| formula | system | method | remark | initial-state chemical shift of the Zn 1s binding energy from its mean in the defect-free film [eV] | initial-state ΔBE(Zn 1s) vs. the same atom without the defect [eV] |
|---|---|---|---|---|---|
| amorphous InGaZnO₄ | Zn atom (bonded to 4 O; 2.95 Å from the defect) at interstitial H (charge -1; as H on metal; nearest metals Zn at 1.7 Å, Ga at 1.8 Å, Zn at 2.7 Å, Ga at 2.9 Å and Zn at 3.0 Å) | DFT-r2SCAN | not checked against measurements; a learned potential made the glass; usually not the lowest form at this charge; without the cell's charged background, about 0.2 eV higher per unit of positive charge; with the core hole its sign may differ | -0.05 | -0.10 |